crystal & space group & case & functional & energy difference ΔE with respect to the R$\bar{3}$ arrangement having 25% dissimilar-atom pairs [meV atom⁻¹] \\
\hline
MgO$_3$Sn & No. 148 & R$\bar{3}$ ordering, 38% unlike pairs & MACE-MPA-0 (machine-learned potential) & 63.44 \\